Calculated properties

Formula & Symmetry & System & Functional & Result & measured \\
\hline
SiSSe & C2/m, #12 & - & rev-vdW-DF2 & formation energy -0.55 eV atom⁻¹ & - \\
Ba$_2$Ag$_2$BiSb & P$\bar{6}$m2, #187 & superlattice, 1/1 stacking & PBEsol & volume 31.1 Å³ per atom & - \\
ordered W$_{0.5}$Mo$_{0.5}$PBr & No. 156 & - & PBEsol+DMFT & largest persistent d-electron local moment in the paramagnet 0.056 μB; largest instantaneous d-electron local moment 1.719 μB; mass enhancement m*/m 1.044 & - \\
Ta$_2$WAl & P4/mmm, #123 & - & LDA & density of states within about 0.4 eV of the Fermi energy 0.604 states/eV per atom & - \\
tantalum(IV) selenide & R$\bar{3}$m, #166 & - & rVV10 & calculated electronic band gap 0.00 eV & TaSe2 (phase not stated): band gap 0 eV (a metal, no gap) \\
Co$_4$ZrTiSi$_4$ & P4/mmm, #123 & superlattice, 1/1 stacking & PBEsol & formation energy -0.79 eV atom⁻¹ & - \\
AlB2-type zirconium boride & - & - & TM & density of states within about 0.4 eV of the Fermi energy 0.103 states/eV per atom & - \\
BiInAsP & R3m & 2 + 2 superlattice & PBEsol & theoretical density 7.644 g cm⁻³; avg. NN distance r$_{NN}$ 2.795 Å; a-axis lattice constant 3.912 Å; cell length c 42.25 Å; average bond length from As to its 6 closest atoms 2.906 Å; average bond length from P to its 6 closest atoms 2.828 Å & - \\